Calculated properties

With transition-state theory on HSE06-D3(BJ)//r2SCAN+rVV10, we obtain for the etch step (*O)2SiF(OH) + HF(g) + H2O(g) → (*O)SiF2(OH) + *OH + H2O(g) (HF breaking the Si-O back bond, with H2O as the proton's relay) on OH-covered amorphous SiO$_2$ (4.1 nm⁻²) (at a site where one Si atom starts bonded to F at 1.59, O at 1.59, O at 1.61, O at 1.63 Å, 1.45 nm² cell) (remark: r2SCAN+rVV10 missed its lab check on barriers; one patch of a glass that a learned potential made; one site of one small amorphous model; the products lie above the transition state; the reference surface relaxed to a lower form; the surface is metastable, as it has a lower form) a log10 of the rate constant (s⁻¹) from an intermediate at 25 °C of 7.0, a log10 of the rate constant (s⁻¹) from an intermediate at 250 °C of 10.1 and a log10 of the rate constant (s⁻¹) from an intermediate at 600 °C of 11.9. Calculations on the reaction Si-H* + AlEt3 → Si-AlEt2* + C2H6 (ligand exchange on a hydrogen-ended surface) on Si(100)-(2×1), with one H on each dimer atom (1.18 nm² cell) with transition-state theory on r2SCAN+rVV10 (remark: not checked against measurements) yield a base-10 logarithm of the rate constant (s⁻¹) at 100 °C, with the adsorbed state as the initial state of 2.0, a base-10 logarithm of the rate constant (s⁻¹) at 200 °C, with the adsorbed state as the initial state of 4.2, a base-10 logarithm of the rate constant (s⁻¹) at 300 °C, with the adsorbed state as the initial state of 5.7 and a base-10 logarithm of the rate constant (s⁻¹) at 400 °C, with the adsorbed state as the initial state of 6.7. With transition-state theory on r2SCAN+rVV10, we obtain for the etch step (*Ge)2(*GeH)Si(OH) + HF(g) + HF(g) → (*Ge)2(*GeH)SiF + HF(g) + H2O(g) (HF replacing OH, with a second HF as the proton's relay) on OH/H-terminated Si$_{0.5}$Ge$_{0.5}$(100) (OH on Si and H on Ge in each dimer, alternating sides of the row) (at the Si that starts bonded to O at 1.66, Ge at 2.39, Ge at 2.39 and Ge at 2.46 Å, whose 1.66 Å bond breaks, 1.22 nm² cell) (remark: this method missed its lab check on barriers; one random arrangement of the alloy) a log10 of the forward rate constant (s⁻¹) at 25 °C, starting from the adsorbed reactant of -0.6, a log10 of the forward rate constant (s⁻¹) at 250 °C, starting from the adsorbed reactant of 4.6 and a log10 of the forward rate constant (s⁻¹) at 600 °C, starting from the adsorbed reactant of 7.4.